DFT results

| Compound | Symmetry | Theory | Result |
|---|---|---|---|
| AuKPSeS2 | C2/m, monoclinic | r2SCAN+rVV10 | nearest-neighbour P–S distance 2.07 angstrom; nearest-neighbour P–Se distance 2.14 angstrom; nearest-neighbour Au–S distance 2.31 angstrom; nearest-neighbour K–S distance 3.36 angstrom |
| Pt3Pd3Y2 | Pmmm, orthorhombic | DFT (r2SCAN) | Im ε_inter at ħω = 0.5 eV 14; Im ε_inter at ħω = 0.75 eV 9.6; Im ε_inter at ħω = 1 eV 7.3; Im ε_inter at ħω = 1.25 eV 9.7; Im ε_inter at ħω = 1.5 eV 15; Im ε_inter at ħω = 2 eV 21 |
| Sn3Ga2In3 | P-1, triclinic | DFT (r2SCAN) | density of states at the Fermi level 0.42 per eV per atom |
| Pd2Pt5B2 | P-1 | DFT (r2SCAN) | Pd-site Vzz 3.60 ×10²¹ V/m²; η of the EFG at Pd 0.21; Pd NQCC (absolute value) 57.4 MHz; position of the highest-frequency peak in the palladium NQR spectrum 17.1 MHz; B-site Vzz -0.90 ×10²¹ V/m²; η of the EFG at B 0.66 |